Within r²SCAN+rVV10, the reaction Nb-O + H2S → Nb-SH + H-O of one molecule with one Nb-O bond in Nb$_{2}$O$_{5}$ (amorphous) (at one 1.94 Å bond picked as typical, with the attacked Nb bonded to 7 O, and the leaving O to 2 Nb at an angle of 166° to the bond, in the product) (remark: a learned potential made the glass; other bonds change too; the attacked bond doesn't fully break) is found to have a distance from the attacked Nb to the leaving O of 2.17 Å, a distance from the attacked Nb to the molecule's S of 2.62 Å, a distance from the molecule's S to the transferred H of 3.16 Å and a distance from the leaving O to the transferred H of 1.00 Å.